Calculated properties

Br$_{6}$Li$_{2}$MnTl (#2) by LDA -> magnetic moment 0.40 μB/atom
HfO$_{8}$Ti$_{2}$V, thin film exposing the (001) face, about 10 Å thick (on the ordered crystal's own axes) by r2SCAN -> magnetic moment 0.08 μB/atom
MnO$_{6}$Pd$_{2}$ (#162) by r2SCAN -> magnetic moment 0.33 μB/atom
Ir$_{6}$MnTi$_{5}$ (#10) by HSE06 (remark: not the ground state) -> magnetic moment 0.35 μB/atom
(010) CrLaSe$_{3}$ surface (#62), 3.9 Å film by HSE06 -> magnetic moment 0.60 μB/atom
MnPd4 (I4/m), (001) surface, 5.9 Å film by PBEsol+SOC (remark: not the ground state) -> magnetic moment 0.95 μB/atom
Co$_{2}$Ir$_{2}$Ru, thin film exposing the (0001) face, about 10 Å thick (on the ordered crystal's own axes), with Cu for the outermost Ir by HSE06 -> magnetic moment 1.02 μB/atom
(10$\bar{1}$0) CdCo$_{2}$F$_{6}$ surface (#162), 17.9 Å film by r²SCAN+rVV10 -> magnetic moment 0.67 μB/atom
LaFeO$_{3}$ (lanthanum iron oxide) (#167) by PBEsol -> magnetic moment 0.58 μB/atom [experiment: LaFeO3 (orthorhombic perovskite, Pnma): saturation moment per atom = 0.0088 μB (single crystal, in a saturating field, weak ferromagnetic moment of canted antiferromagnet, bulk)]
AgCuMnS$_{4}$Si (#82) by SCAN -> magnetic moment 0.62 μB/atom
CoPt5 (Cmmm) by BEEF-vdW -> magnetic moment 0.59 μB/atom
(100) CCr$_{2}$Si$_{2}$Y$_{2}$ surface (#12), 4.3 Å film by r2SCAN -> magnetic moment 1.19 μB/atom
IrCoAl2 (P4/mmm) by r2SCAN (remark: doubtful) -> magnetic moment 0.06 μB/atom
AgTl2CrCl6 (C2/m), (010) surface, 13.8 Å film by mBEEF -> magnetic moment 0.30 μB/atom
Co$_{3}$Pd, thin film exposing the (0001) face, about 8 Å thick by r2SCAN -> magnetic moment 1.50 μB/atom
IrRhW, thin film exposing the (010) face, about 9 Å thick (on the ordered crystal's own axes), with Co for the outermost Ir by HSE06 -> magnetic moment 0.35 μB/atom
AlB2-type terbium diboride by r2SCAN -> magnetic moment 2.17 μB/atom
BaCrS$_{2}$ (#129) by PBEsol -> magnetic moment 0.98 μB/atom
Ti2CoGa3 (P63/mmc), (10-10) surface, 4.3 Å film by HISS -> magnetic moment 0.79 μB/atom
CoPd2 (C2/m) by r2SCAN -> magnetic moment 0.90 μB/atom
Cr$_{2}$MnO$_{8}$ (#147) by r2SCAN -> magnetic moment 0.27 μB/atom
(010) CoFe$_{2}$Pt$_{3}$ surface (#65), 11.4 Å film by PBEsol -> magnetic moment 1.50 μB/atom
Cl$_{6}$MnRh (#5), isolated sheet, 1 layer by r²SCAN+rVV10 -> magnetic moment 0.50 μB/atom
FeSbO$_{4}$ (ferric antimonate) (#65) by LDA -> magnetic moment 0.75 μB/atom
B$_{2}$Fe$_{5}$ (#65) by HSE06 -> magnetic moment 1.89 μB/atom
(010) IrNi$_{5}$ surface (#38), 5.1 Å film by LDA -> magnetic moment 0.70 μB/atom
BaF$_{6}$Re (#166) by HSE06 -> magnetic moment 0.38 μB/atom
(100) BaEr$_{2}$NiO$_{5}$ surface (#71), 3.7 Å film by r2SCAN -> magnetic moment 0.89 μB/atom
Co3Ag (Pmmn) by PBEsol+SOC -> magnetic moment 1.30 μB/atom
ferberite (FeWO4) (P2/c), (001) surface, 4.9 Å film by r²SCAN+rVV10 -> magnetic moment 0.67 μB/atom
Ga$_{2}$TiZr$_{2}$ (#127) by BLYP -> magnetic moment 0.27 μB/atom
(101) Al$_{4}$Co$_{5}$Ta surface (#123), 8.2 Å film by r2SCAN -> magnetic moment 0.43 μB/atom